First-principles data

| Compound | Space group | System | Theory | Calculated bandgap energy [eV] |
|---|---|---|---|---|
| BiAlO3 | R3m, No. 160 | +0.5% isotropic strain within the (0001) plane | GLLB-SC | 5.11 |